At the GGA-PBEsol level, the beryllium cadmium mercury sulfide BeCd₃HgS₅ [No. 1] shows a cell volume per atom of 22.2 Å³/atom.
At the r²SCAN+D4 level, arsenic at the tellurium position in ordered Mg₀.₅Cd₀.₅Se₀.₇₅Te₀.₂₅ [No. 160] (1-in-4 replacement) (remark: doubtful: the moment doesn't fit the electron count, so bands are partly filled on this k-mesh) shows a calculated largest spacing between adjacent energy levels near the Fermi level of 0.906 eV and a calculated energy separation between the highest filled and lowest empty states of 0.000 eV.
At the HISS level, Cs2MnSnTe4 [Fddd] shows a net magnetization of 0.62 Bohr magnetons per atom.
According to HSE, a neutral C vacancy (site 5 of 6) in Nb3WSi2C6 [P3m1] (36-atom cell) has an average DOS within approximately ±0.4 eV of the Fermi level of 0.314 states/eV per atom.
At the SCAN+rVV10 level, the (010) surface plane of potassium thallium bromide K₂TlBr₃ [No. 71] (9.8 Å thin film) shows an E_vac − E_CBM of 1.85 eV.
According to MACE-MPA-0 (machine-learned potential), ordered Zr₀.₅Ti₁.₅N [No. 38] has a Voigt–Reuss–Hill shear modulus of 92.16 GPa, a Young's modulus E in the Hill approximation of 237.8 GPa, a VRH Poisson's ratio of 0.290, a polycrystalline P-wave velocity of 7.556 km s⁻¹, a polycrystalline transverse sound velocity of 4.108 km s⁻¹ and a θD from the mean sound velocity of 575.6 K.
According to HLE17, arsenic at the titanium position in CsCl-type TiRu (1-in-16 replacement) (remark: doubtful: the average over energy may be far from the value at the Fermi level itself, and can even change the other way) has an average DOS within approximately ±0.4 eV of the Fermi level of 0.558 states/eV per atom.
According to GGA-PBEsol, MgBeZn2O4 [I-42m] has a ΔHf of -2.09 eV per atom.
According to PET-OMat-S (machine-learned potential), arsenic at the phosphorus position in calcium ruthenium iron phosphide CaRuFeP₂ [No. 119] (1-in-10 replacement) has a substitution energy E_sub of 0.81 eV.
According to r²SCAN, the (100) surface plane of ordered InP₀.₅As₀.₅ [No. 29] (7.3 Å thin film) has a surface energy of 0.32 J/m^2.
At the r²SCAN level, the Pd-Ag-Hg compound Pd₆Ag₇Hg [No. 5] shows a ΔHf of -0.08 eV per atom.
According to PET-OMat-S (machine-learned potential), K2Mg2AsBi [P4mm] has a K0 of 22 GPa.
At the GGA-PBEsol level, ordered Ta₀.₅Nb₀.₅Ge₂ [No. 12] shows an average DOS within approximately ±0.4 eV of the Fermi level of 0.304 states/eV per atom.
At the GGA-PBEsol level, Ir substituting for Co (site 1 of 3) in Co3Cu2Al2 [R3m] (16.7% Ir) shows an average DOS within approximately ±0.4 eV of the Fermi level of 0.852 states/eV per atom, an electron spin polarization in an energy window around EF of -36.42 %, a cell spin magnetic moment of 6.838 μ_B and a max. atomic spin moment ms of 1.730 μ_B.
At the r²SCAN level, carbon at the nitrogen position (next to 2 Hf and 4 Ti) in ordered Hf₀.₇₅Ti₀.₂₅N [No. 123] (1-in-16 replacement) shows a substitution energy E_sub of 1.12 eV.
At the GAM level, tungsten at the vanadium position in V-Ag-Ga compound VAgGa [No. 129] (1-in-8 replacement) shows an average DOS within approximately ±0.4 eV of the Fermi level of 0.497 states/eV per atom.